First-principles data

LDA gives the point defect Zn_Ga (q = 0) in GaZnNO in Pmc21 (calculated in a cell of 32 atoms) (remark: doubtful) a total spin magnetic moment of the cell of 0.351 μ_B and a maximum local spin moment of 0.048 μ_B.